{"compound": "CaAl2SiO6", "space_group": "Cc", "system": "Zn substituting for Al (4-fold site), 1 in 8", "method": "r2SCAN+D3(BJ)", "remark": "doubtful: it includes the strain energy of another functional's geometry", "substitution energy [eV]": 6.80}
{"compound": "K2HgGeI6", "space_group": "R3, no. 146", "system": "Cl_I defect (next to 1 Ge), 1 in 24", "method": "BEEF-vdW", "remark": "doubtful: it includes the strain energy of another functional's geometry", "substitution energy [eV]": -0.70}
{"compound": "skippenite (Bi2Se2Te)", "space_group": "R-3m", "system": "Pt substituting for Bi, 1 in 14", "method": "DFT (LDA)", "remark": "doubtful: it includes the strain energy of another functional's geometry", "substitution energy [eV]": 0.83}
{"compound": "Au7AgIn6Sn2", "space_group": "Pmm2, no. 25", "system": "Zn_Sn defect (next to 2 Ag and 5 Au), 1 in 4", "method": "DFT-PBEsol", "substitution energy [eV]": 0.12}
{"compound": "LiLa2RuO6", "space_group": "C2/m, no. 12", "system": "Co_Ru defect, 1 in 4", "method": "DFT-r2SCAN", "remark": "not the ground state", "substitution energy [eV]": 1.19}
{"compound": "Pt4GaSi", "space_group": "P4/mmm, no. 123", "system": "Ge_Ga defect, 1 in 4", "method": "PET-OMAD-S (machine-learned potential)", "substitution energy [eV]": 0.32}
{"compound": "FrSnTe3", "space_group": "P-1, no. 2", "system": "Pb_Sn defect, 1 in 6", "method": "DFT-PBEsol", "substitution energy [eV]": 0.30}
{"compound": "Y2AuZn3Ga4", "space_group": "C222, no. 21", "system": "Al_Ga defect (site 1 of 3), 1 in 12", "method": "r2SCAN+SOC", "remark": "doubtful: it includes the strain energy of another functional's geometry", "substitution energy [eV]": 0.05}
{"compound": "InAl5Sb6", "space_group": "Pm, no. 6", "system": "Se_Sb defect (site 6 of 6), 1 in 12", "method": "PET-OMat-S (machine-learned potential)", "substitution energy [eV]": -0.31}
{"compound": "delafossite CuAlO2", "space_group": "R-3m, no. 166", "system": "Rh_Al defect, 1 in 7", "method": "r2SCAN+D3(BJ)-ATM", "substitution energy [eV]": 6.04}
{"compound": "Ta5Si3", "space_group": "Fmmm, no. 69", "system": "Cd_Ta defect (4-fold site), 1 in 20", "method": "DFT-HSE06", "remark": "doubtful: it includes the strain energy of another functional's geometry", "substitution energy [eV]": 3.66}
{"compound": "La2Pd3TiGe4", "space_group": "C222, no. 21", "system": "Cd_Pd defect (5-fold site), 1 in 9", "method": "DFT-r2SCAN", "substitution energy [eV]": 1.48}
{"compound": "YWC2", "space_group": "Pnma, no. 62", "system": "S_C defect (next to 2 W), 1 in 16", "method": "PET-OMAD-S (machine-learned potential)", "substitution energy [eV]": -1.12}
{"compound": "AgHg2InS4", "space_group": "Cm, no. 8", "system": "Cu_Hg defect (site 1 of 2), 1 in 8", "method": "r2SCAN+D3(BJ)", "substitution energy [eV]": 0.15}
{"compound": "In5Ga2As7", "space_group": "P1, no. 1", "system": "Ge_As defect (site 7 of 7), 1 in 14", "method": "DFT-r2SCAN", "substitution energy [eV]": 1.35}
{"compound": "ScSbSe2Te", "space_group": "P1, no. 1", "system": "Sn_Sb defect (next to 6 Se), 1 in 6", "method": "BEEF-vdW", "remark": "doubtful: it includes the strain energy of another functional's geometry", "substitution energy [eV]": -0.15}
{"compound": "Ti2Ir3Rh3", "space_group": "P-6m2, no. 187", "system": "vanadium at the titanium position (site 2 of 2), 1 in 6", "method": "r2SCAN+rVV10", "substitution energy [eV]": 0.90}
{"compound": "CuPS3", "space_group": "P4_2/mnm, no. 136", "system": "Sb_P defect, 1 in 8", "method": "DFT-HSE06", "substitution energy [eV]": 0.98}
{"compound": "Sr5As3", "space_group": "P6_3/mcm, no. 193", "system": "Ge_As defect, 1 in 12", "method": "DFT (LDA)", "remark": "doubtful: it includes the strain energy of another functional's geometry", "substitution energy [eV]": 1.44}
{"compound": "Pb8S6SeTe", "space_group": "P2/m, no. 10", "system": "Sn_Pb defect (site 3 of 4), 1 in 16", "method": "DFT-r2SCAN", "substitution energy [eV]": 0.58}
{"compound": "kesterite Cu2ZnGeS4", "system": "Re_Cu defect (site 1 of 2), 1 in 10", "method": "r2SCAN+D3(BJ)", "remark": "doubtful: it includes the strain energy of another functional's geometry", "substitution energy [eV]": 3.86}
{"compound": "rock-salt PbSe", "system": "Be_Pb defect, 1 in 16", "method": "DFT-r2SCAN", "substitution energy [eV]": 0.43}
{"compound": "Cu2ZnSiSe4", "space_group": "Pmn2_1, no. 31", "system": "In_Si defect, 1 in 4", "method": "DFT-r2SCAN", "substitution energy [eV]": -0.16}
{"compound": "WAl5", "space_group": "P6322", "system": "Lu substituting for W, 1 in 8", "method": "DFT-HSE06", "remark": "doubtful", "substitution energy [eV]": 1.12}
{"compound": "Ti4ZnInO2", "space_group": "P-6m2, no. 187", "system": "Sn_Ti defect (site 1 of 2), 1 in 16", "method": "DFT-PBEsol", "substitution energy [eV]": 2.29}
{"compound": "zinc-blende GaN", "space_group": "F-43m", "system": "Ru substituting for Ga, 1 in 16", "method": "DFT-r2SCAN", "substitution energy [eV]": 4.82}
{"compound": "InMn2GaO6", "space_group": "R3, no. 146", "system": "Cl_O defect (3-fold site), 1 in 24", "method": "DFT-r2SCAN", "substitution energy [eV]": 2.96}
{"compound": "SrAl4O7", "space_group": "C2/c, no. 15", "system": "As_O defect (site 1 of 4), 1 in 28", "method": "DFT-r2SCAN", "substitution energy [eV]": 7.85}
{"compound": "CdSnZn2Te4", "space_group": "I-4, no. 82", "system": "Sb_Cd defect, 1 in 4", "method": "MS1", "remark": "doubtful: it includes the strain energy of another functional's geometry", "substitution energy [eV]": 2.09}
{"compound": "Zr5Si3", "space_group": "Fmmm, no. 69", "system": "Al_Si defect (9-fold site), 1 in 12", "method": "DFT (LDA)", "remark": "doubtful: it includes the strain energy of another functional's geometry", "substitution energy [eV]": 1.48}
{"compound": "MgTe", "space_group": "Imm2", "system": "As substituting for Te, under +0.5% of biaxial strain in the (110) plane, 1 in 16", "method": "DFT-PBEsol", "substitution energy [eV]": 2.07}
{"compound": "Ti8MnCu3", "space_group": "P4/mmm, no. 123", "system": "Ni_Cu defect (site 1 of 2), 1 in 12", "method": "SevenNet-0 (machine-learned potential)", "substitution energy [eV]": -0.28}